Simulation summary

LAK on r2SCAN geometries predicts that an O atom (neighbours Zn at 1.86 Å (which has 3 O), In at 2.07 Å (4 O), In at 2.11 Å (5 O); 2.5 Å from the defect) at an O vacancy holding one H (charge +1; as H on metal; the missing O was bonded to 3 In and 1 Ga; nearest metals Ga at 1.7 Å, In at 2.4 Å, In at 2.4 Å, In at 2.8 Å and Zn at 3.5 Å) in amorphous multicomponent oxide with In, Ga and Zn cations in a mole ratio of 5:1:6 (remark: such values missed their lab check; a learned potential made the glass) has a quadrupole coupling C_Q of ¹⁷O of 4.01 MHz and a field-gradient asymmetry η of 0.17. rev-vdW-DF2 predicts that AlF(N(CH3)2)2 adsorbed on the mixed Al–Ru termination of RuAl(110) has a shortest bond from adsorbate Al to surface Ru of 2.63 Å, a shortest bond from adsorbate Al to surface Al of 2.76 Å, a shortest bond from adsorbate N to surface Ru of 2.28 Å, a Al-N bond length within the adsorbate of 1.89 Å, a longest C-N bond length within the adsorbate of 1.48 Å and a Al-F bond length within the adsorbate of 1.69 Å. DFT-HSE06 gives 2% biaxially tensile-strained free-standing ML 2H-WSe2 containing one Ti_W defect (remark: such sites, shapes and spins missed their lab check) a distance from the Ti atom to its nearest neighbour, Se (charge +1) of 2.56 Å, a Bader charge of the Ti atom (charge +1) of 1.63 e, a distance from the Ti atom to its nearest neighbour, Se (charge 0) of 2.54 Å, a Bader charge of the Ti atom (charge 0) of 1.62 e, a net spin moment (charge -1) of 1 μB and a distance from the Ti atom to its nearest neighbour, Se (charge -1) of 2.52 Å. ωB97M-V/SMD//B3LYP-D4 with no outer waters gives the aqueous conversion of [Pb(C3H4N2)2(H2O)4]²⁺ (distorted pentagonal pyramidal, singlet, ligand bound by 2 ring N, protonated at ring N ×2) to [Pb(C3H4N2)2(H2O)2]²⁺ (seesaw, singlet, ligand bound by 2 ring N, protonated at ring N ×2) (balanced by liquid water; ligand, in any protonation state: pyrazole) (remark: not checked against measurements) a standard Gibbs energy change at 25 °C of -10.7 kJ/mol. DFT-HSE06 gives the N-S pair (NO–SO) in zincite (zinc(II) oxide) (most stable geometry for each charge state) (remark: its two charges lie on unlike sites or axes; not checked against measurements) a transition level above the valence band top at a hydrostatic volume change of -1.5% (0/-1) of 1.673 eV, a transition level above the valence band top at a hydrostatic volume change of +1.5% (0/-1) of 1.673 eV, a transition level above the valence band top at -2% biaxial strain in the (001) plane (0/-1) of 1.601 eV, a transition level above the valence band top at +2% biaxial strain in the (001) plane (0/-1) of 1.743 eV, a transition level above the valence band top at -1% strain under uniaxial stress along [100] in the most favourable orientation (0/-1) of 1.646 eV and a transition level above the valence band top at +1% strain under uniaxial stress along [100] in the most favourable orientation (0/-1) of 1.667 eV. RPBE on rescaled r2SCAN geometries gives a Cl interstitial defect (Cl_i) in hexagonal Ta2AlC [No. 194] (in equilibrium with HCl and H2 at 1 bar each, compound phases excluded) (remark: not checked against measurements) a log10 of the solubility in Cl atoms per host atom (100 °C) of -52.4, a log10 of the solubility in Cl atoms per host atom (400 °C) of -31.6 and a log10 of the solubility in Cl atoms per host atom (800 °C) of -21.9. rev-vdW-DF2 on r2SCAN+rVV10 geometries gives the reaction Si-H + HBr → Si-Br + H2 of one molecule with one Si-H bond in amorphous Si:H at 10 at.% H concentration (cell composition H12Si108) (Si–H bond of 1.5 Å selected to give a low product energy, with 1 H and 3 Si around the attacked Si and 1 Si on the leaving H) (remark: barely checked against measurements; a learned potential made the glass; probably about 0.2 eV too low, to judge by coupled cluster on molecules) an activation barrier (from the molecule's lowest state beside the bond) of 0.53 eV. rev-vdW-DF2//r2SCAN+rVV10 gives the fluorinated MgO(111) surface, 13.1 bridge-bonded F per nm², carrying 4.4 adsorbed HF per nm² (0.92 nm² supercell) (remark: a rebuilt layer, which a real surface needn't reach) a shift of the vacuum level from the unmodified surface (against the potential deep in the slab) of -0.90 eV.